First-principles data

According to r²SCAN, monoclinic Pt2NiAgCo8 (space group P2/m) (+2% [010] uniaxial strain) has a density of states within about 0.4 eV of the Fermi energy of 0.748 states/eV per atom, an electron spin polarization in an energy window around EF of -65.49 %, a largest single-site spin moment (m_max) of 2.119 Bohr magnetons, an E(ε) − E(0) of 1.131 meV atom⁻¹ and a uniaxial tensile stress (negative in compression) of 1.383 GPa.
According to SG4, tetragonal La4AsS7 (space group P-4m2) has a density of states within about 0.4 eV of the Fermi energy of 0.180 states/eV per atom.
According to r²SCAN, C8H6N2O2Te4 (space group P-1) (at 8 GPa) has a density of states within about 0.4 eV of the Fermi energy of 0.044 states/eV per atom.
According to r²SCAN+D3(BJ), trigonal W3TaS2Se4Te2 (space group P3m1) has a density of states within about 0.4 eV of the Fermi energy of 0.291 states/eV per atom.
According to LDA, Sc2Pt8P (space group P4/mmm) has a density of states within about 0.4 eV of the Fermi energy of 0.389 states/eV per atom.
According to GGA-PBEsol, BeZrIrAl (space group P-43m) has a density of states within about 0.4 eV of the Fermi energy of 0.537 states/eV per atom and a ΔE vs. F-43m order of 134.8 meV atom⁻¹.
According to GGA-PBEsol, triclinic CoAg2Sb8 (space group P-1) (constrained to the CoNi2Sb8 lattice) has a density of states within about 0.4 eV of the Fermi energy of 0.441 states/eV per atom.
According to BEEF-vdW, orthorhombic Cu2SnSeTe2 (space group Cmc2_1) (constrained to the Cu2GeSeTe2 lattice) has a density of states within about 0.4 eV of the Fermi energy of 0.242 states/eV per atom.